Be on Al's site next to Be on Al's site in zinc-blende AlAs (F-43m) (in its lowest form at each charge) was studied in HSE06 hybrid DFT (remark: a charge isn't stable at this strain; not checked against measurements), where its charge transition level ε(0/-1) relative to the VBM at +2% biaxial strain in the (001) plane, most favorable defect orientation equals 0.347 eV.
Cu_Si in beta-SiC (3C polytype, charge +1, spin 1, about C3v symmetry, nucleus: Cu with 4 C at 2.00 to 2.03 Å, part of the defect and with the most spin) was studied in HSE06 hybrid DFT (remark: not checked against measurements), where its ⁶³Cu quadrupole coupling constant CQ equals -52.5 MHz and its quadrupolar asymmetry parameter ηQ equals 0.00.
CH2C(C)CH on η2-CuAl(001), Al/Cu termination, axes chosen so that b < c < a was studied in optB88-vdW//rev-vdW-DF2 (remark: the same calculation in rev-vdW-DF2 missed its lab check), where its formation energy relative to CH4(g) and H2(g) equals 5.45 eV.
Within r²SCAN ΔSCF on r²SCAN+rVV10 geometries, a C atom (in CH3AlCl; bonded to 3 H and Al) of reacted AlMe2Cl (split into CH3AlCl (on Ga and O) and CH3 (on Ga)) on adsorbate-free β-Ga2O3(010) (coverage 0.73 per nm²) (remark: its lab check passed, but had no case like this; the surface is metastable, as it has a lower form; other products may be lower) is found to have a binding energy Eb of the carbon 1s level with respect to the vacuum level of the surface without adsorbates (calibrated to one measured line) of 289.30 eV.
Within HSE06 hybrid DFT, Fe on Zr's site in monoclinic ZrO2 (P21/c) (net spin 5 μB at charge -1 and 4 μB at charge -2) (remark: the carrier changes its orbital on the way; the host also self-traps holes; such barriers missed their lab check, and real ones can be far lower) is found to have a classical hole capture barrier at charge -2 from the configuration coordinate diagram of 1.88 eV and a Marcus barrier for hole capture in charge state -2 of 1.68 eV.
Within HSE06 hybrid DFT, the Y_Hf–H_i center in zircon-type HfSiO4 (charge -1, spin 1/2, about C1 symmetry, nucleus: H with 2 Si at 1.87 to 1.97 Å, 4 O at 1.90 to 2.11 Å and 1 Y at 2.71 Å, part of the defect and with the most spin) (remark: this charge is never the stable one) is found to have an isotropic ¹H HFCC a_iso of 1233 MHz, an electron–nuclear dipolar coupling A_dip of ¹H (A∥ = A_iso + 2A_dip) of -4.40 MHz, a net spin within the atom's Voronoi cell of 0.597 electrons, a site-projected net spin of s character (PAW sphere) of 0.322 electrons and a p-projected spin magnetization within the atom's PAW sphere of 0.002 electrons.
an As vacancy with added O near the interface of Al2O3 on cation-terminated In0.5Ga0.5As(001) (2.0 Å into the In0.5Ga0.5As from interface 1, the upper cation-terminated (001) face of In0.5Ga0.5As against Al2O3) was studied in HSE06 hybrid DFT (remark: one site in one model), where its spin-only total magnetic moment of the supercell, charge state -1 equals 0.00 μB, its d(O–Ga), shortest bond of the O atom, q = -1 equals 1.870 Å and its atomic charge of O in the intrinsic atomic orbital basis, charge state -1 equals -0.81 e.
Within DD-PBE0 on HSE06 geometries, Cr_Sn in rutile SnO2 (P42/mnm) (charge +1, spin 1/2, about D2h symmetry, nucleus: O with 1 Cr at 1.90 Å and 2 Sn at 2.12 to 2.14 Å, 1.9 Å from the atom with the most spin, mean of 4 alike) (remark: the ground state is unsure) is found to have a ¹⁷O isotropic hyperfine coupling constant of 7.12 MHz, a ¹⁷O anisotropic HFCC A_aniso (A∥ = A_iso + 2A_aniso) of 9.21 MHz, a quadrupolar coupling constant χ of oxygen-17 of 3.72 MHz and a net spin within the atom's Voronoi cell of -0.055 electrons.
Within r²SCAN+rVV10, the reaction O-BiCl2* + Sb(SiMe3)3 → O-BiCl(Sb(SiMe3)2)* + SiMe3Cl (ligand swap with a co-reactant; following O-H* + BiCl3 → O-BiCl2* + HCl; the grafted Bi is bonded to one O of the surface) on hydroxylated α-cristobalite SiO2(101) with 4.9 single silanols per nm² (1.63 nm² cell) is found to have a TS distance between the Bi and Sb atoms that become bonded of 2.91 Å, a TS distance between the Si and Cl atoms that become bonded of 2.47 Å, a TS bond length of the Sb–Si bond that is cleaved of 3.01 Å, a TS bond length of the Bi–Cl bond that is cleaved of 3.01 Å and a lower-bound estimate of the transition structure's imaginary frequency of 109 1/cm.
An O atom (bonded to 1 In, 1 Ga and 1 Zn; 3.58 Å from the defect) at interstitial H (charge -1; as a hydroxyl; nearest metals In at 2.6 Å, In at 2.7 Å, Ga at 2.7 Å, In at 2.8 Å and In at 3.0 Å) in amorphous 2:1:2 indium-gallium-zinc oxide was studied in HSE06 on r²SCAN geometries (remark: such values missed their lab check; a learned potential made the glass; it may ionize in a larger cell; metals trap two of the electrons, and in HSE06 such forms are almost never as stable as charge +1; includes a lasting rearrangement of the glass), where its nuclear quadrupole coupling constant C_Q of ¹⁷O equals 6.29 MHz.
Within RPBE//r²SCAN+rVV10, the reaction Zr* + F* + HI(g) → ZrI* + HF(g) at a top Zr atom (originally bonded to 6 F) on amorphous-phase ZrF4 (1.39 nm² cell) (remark: not checked against measurements; one site of one small amorphous model) is found to have a reaction energy for uptake of the ligand of 0.50 eV.
Within r2SCAN meta-GGA, Pd dissolved in tetragonal molybdenum silicide (MoSi2) (I4/mmm) (rich limits set by the pure elements or spontaneous vacancies, ignoring other compounds) (remark: this method missed its lab check; may not be converged with the cell's size; this route is in doubt) is found to have an equilibrium activation energy for diffusion by the Mo vacancy mechanism, relative to its most stable site (Mo-rich limit) of 10.73 eV, a Mo-rich equilibrium activation enthalpy of diffusion via V_Si, with its most stable site as the zero of energy of 2.60 eV, a Si-rich equilibrium activation enthalpy of diffusion via V_Mo, with its most stable site as the zero of energy of 8.55 eV and an equilibrium activation energy for diffusion by the Si vacancy mechanism, relative to its most stable site (Si-rich limit) of 4.65 eV.
Within HISS, Au on Hf's site in HfZrO4 (Pc) (net spin 0 μB at charge -1 and 1 μB at charge -2) (remark: such barriers missed their lab check, and real ones can be far lower) is found to have a classical thermal barrier for electron capture from the 1D configuration-coordinate model, starting charge state -1 of 0.38 eV and a Marcus activation energy for electron capture by the defect in charge state -1 of 0.39 eV.
the protonolysis reaction RuCl4 + (CH3)2NNH2 → Ru(CH3N(CH3)NH)Cl3 + HCl in the gas phase was studied in ωB97X-D3(BJ), where its r_H–Cl (new bond in product 2) equals 1.28 Å and its Mayer bond order between the newly bonded H and Cl atoms in the second product equals 0.99.
Within r2SCAN meta-GGA, hexagonal tantalum nitride (TaN) (P-62m) (ε-phase structure, in tension along [0001], other stresses relaxed) (remark: past the first instability in r2SCAN) is found to have a d(Ta–N) of the most stretched bond at tensile strain ε = 20% of 2.332 Å, a d(Ta–N) of the most stretched bond at tensile strain ε = 22.5% of 2.358 Å, a d(Ta–N) of the most stretched bond at tensile strain ε = 25% of 2.384 Å, a d(Ta–N) of the most stretched bond at tensile strain ε = 27.5% of 2.411 Å, a d(Ta–N) of the most stretched bond at tensile strain ε = 30% of 2.438 Å and a d(Ta–N) of the most stretched bond at tensile strain ε = 32.5% of 2.465 Å.
Within HSE06 on r²SCAN geometries, an O atom (bonded to 2 In and 2 Zn; 3.83 Å from the defect) at an O vacancy (charge +2; the missing O was bonded to 2 In and 2 Zn; nearest metals In at 2.2 Å, Zn at 2.2 Å, In at 2.3 Å, Zn at 2.8 Å and Zn at 3.4 Å) in a-In-Zn-O (cation ratio In:Zn = 1:2) (remark: such values missed their lab check; a learned potential made the glass) is found to have a nuclear quadrupole coupling constant C_Q of ¹⁷O of 1.66 MHz.